DFT results

Q: What does DFT-HSE06 give for Cd2Zn5S7 [R3m] (remark: doubtful: it includes the strain energy of another functional's geometry)?
A: The ΔEf is -0.86 eV/atom.

Q: What does SevenNet-l3i5 (machine-learned potential) give for ZrTe5 [Cmcm] (remark: doubtful: it includes the strain energy of another functional's geometry)?
A: The ΔEf is -0.51 eV/atom.